Ga8AsP3Sb4 [C2/m, no. 12]
functional: MACE-MPA-0 (machine-learned potential)
bulk modulus: 54 GPa

B5N4P [I-4, no. 82], (100) face, 9.0 Å film
functional: r2SCAN
specific surface energy: 3.0 J/m2

YbAg2Si2 [I4/mmm, no. 139]
functional: PBEsol
volume per atom: 18 Å³ per atom

Rh4Al [I4/m]
functional: r2SCAN
density of states within about 0.4 eV of the Fermi energy: 0.906 states/eV per atom

ThTl2Au2Te4 [C2/m, no. 12], zinc incorporated on the thallium sublattice (ZnTl), 1 in 8
functional: PBEsol
remark: doubtful: a label or description may not fit the structure that was computed
⟨dNN⟩ (dopant site, 9-fold coordination): 3.351 Å

Co3PtPd [R3m, no. 160], (11-20) face, 5.3 Å film
functional: PBEsol
mean nearest-neighbor separation: 2.410 Å
slab thickness between the outermost nuclei: 4.055 Å
closest atom–atom distance: 2.297 Å

MoPt2Ge3 [Pmc2_1, no. 26], neutral germanium vacancy (VGe) (next to 2 Ge, 1 Mo and 5 Pt), 24-atom cell
functional: HSE12
density of states within about 0.4 eV of the Fermi energy: 0.221 states/eV per atom

HfPtGe [P31m, no. 157], palladium incorporated on the platinum sublattice (PdPt), 1 in 9
functional: r2SCAN
a: 6.733 Å
cell length c: 3.884 Å
⟨dNN⟩ (dopant site, 12-fold coordination): 2.893 Å
ΔV/V (per-atom volumes): -0.051 %

Cu3Au-type Ni3Sn, vanadium incorporated on the tin sublattice, 1 in 8
functional: r2SCAN
density of states within about 0.4 eV of the Fermi energy: 0.661 states/eV per atom

ordered HfIn0.5Al0.5 [P4/mmm, no. 123]
functional: r2SCAN
a: 3.031 Å
cell length c: 8.681 Å
crystal density: 10.38 g/cc
mean nearest-neighbor separation: 2.956 Å
average distance from Hf to its 12 nearest neighbors: 3.045 Å

ordered AlP0.4Sb0.6 [Imm2, no. 44], (100) face, 8.3 Å film
functional: HSE06
electron affinity (EA): 4.0 eV

SrTa2O6 [P-31m], (11-20) surface, 10.6 Å film
functional: HISS
ionization potential: 9.4 eV

Ti2VAu [P4/mmm]
functional: r2SCAN
a: 3.160 Å
cell length c: 6.332 Å

MgIrZn2 [I-4m2], (100) surface, 3.8 Å film
functional: TM
remark: doubtful
density of states within about 0.2 eV of the Fermi energy: 0.448 states/eV per atom

cubic rubidium hexafluorotitanate(IV), neutral titanium self-interstitial (Ti_i), 36-atom cell
functional: PBEsol
total spin moment per cell: 4 μ_B
largest local spin magnetic moment μ_spin: 1.377 μ_B

Zr6RhAl2 [P-62m], neutral Al vacancy, 27-atom cell, from the pure elements
functional: r2SCAN
remark: doubtful
energy of formation: 2.9 eV

Ge2Si3 [C2/c]
functional: HSE06
calculated electronic band gap: 1.1 eV

AuCu2InSn4 [P-3m1, no. 164]
functional: PET-OMAD-S (machine-learned potential)
lowest zone-centre optic mode frequency (negative when imaginary): 47.34 cm^-1

ordered Cd0.25Zn0.75O [I-42m, no. 121], (100) face, 7.0 Å film
functional: r2SCAN
electron affinity (EA): 5.9 eV

CuRhGe [P-62m, no. 189]
functional: r2SCAN
remark: doubtful: two programs disagree under PBEsol
cell length c: 3.320 Å

KHg4As3 [P4/mmm, no. 123]
functional: PBEsol
crystal density: 8.806 g/cc
mean nearest-neighbor separation: 2.820 Å
a: 5.152 Å
cell length c: 7.574 Å
average distance from As to its 5 nearest neighbors: 2.809 Å

MgRu2Ge2 [I4/mmm, no. 139], silver incorporated on the ruthenium sublattice (AgRu), 1 in 10
functional: HSE06
density of states within about 0.4 eV of the Fermi energy: 0.308 states/eV per atom

NiPt7Sn8 [P-3m1, no. 164]
functional: PBEsol
bulk modulus: 145 GPa

Hf2Zr2CN [Cmmm, no. 65], (100) face, 7.5 Å film
functional: r2SCAN+SOC
calculated electronic band gap: 0.0 eV

Ag2TeI6 [P-31m]
functional: HSE06+D3
calculated lowest direct band-gap energy E_dir: 2.142 eV

AuCu3-type YPd3
functional: PBEsol
density of states within about 0.4 eV of the Fermi energy: 0.626 states/eV per atom

Sr3Ag2Zn2P4 [P-3m1, no. 164], selenium incorporated on the phosphorus sublattice (SeP) (4-fold site), 1 in 16
functional: PBEsol
substitution energy: -0.4 eV

In3Al6BC2 [C2/m, no. 12]
functional: SevenNet-l3i5 (machine-learned potential)
ΔHf: 0.1 eV per atom

LaIrCoSi2 [I-4m2, no. 119], neutral silicon vacancy (VSi), 25-atom cell
functional: HSE06
density of states within about 0.4 eV of the Fermi energy: 0.367 states/eV per atom

FeSi-type chromium monogermanide, (001) face, 7.1 Å film
functional: PBEsol
remark: doubtful
magnetic moment: 0.0 Bohr magnetons per atom

K2PbCr2O8 [R-3m, no. 166], neutral oxygen vacancy (VO) (site 1 of 2), 26-atom cell
functional: r2SCAN
avg. 1NN radial relaxation around the defect (+ outward, − inward): 0.425 Å
largest atomic shift in the host crystal: 0.425 Å

PtN2 [Pa-3], Te substituting for Pt, 1 in 8
functional: r2SCAN
a: 4.898 Å
⟨dNN⟩ (dopant site, 6-fold coordination): 2.244 Å
ΔV/V (per-atom volumes): 4.887 %